Simulation summary

Calculations on a 2D sheet of Y$_2$GeCl$_2$ (R-3m) (2 layers thick) with HSE06+D3 yield an E$_{vac}$ − E$_{VBM}$ of 4.48 eV.
With PBEsol+DMFT, we obtain for Ga$_{\mathrm{Co}}$ in ZnPtCoMn (F-43m) (site fraction 1/8) a maximum PM-phase persistent d-shell moment of 3.690 μB and a largest instantaneous d-electron local moment of 3.821 μB.
Calculations on Zn$_4$AgAu$_2$ (R-3m) with PBEsol yield a compression modulus of 112 GPa.
With HSE06, we obtain for Se$_{\mathrm{S}}^{0}$ (site 3 of 9) in a sheet of Sn$_4$HfS$_9$Se (simulation box of 30 atoms) a calculated largest eigenvalue gap in the neighborhood of the Fermi level of 1.423 eV and a calculated ε(lowest unoccupied) − ε(highest occupied) of 1.423 eV.